formula; symmetry; functional; DOS effective mass m_d* for holes [m_e]; splitting between the top two valence bands at the VBM [eV]; minimum energy spacing between the highest and second-highest valence bands near the band edge [eV]
NaOH·2H2O; No. 25; r2SCAN+rVV10; 4.98; 0.35; 0.23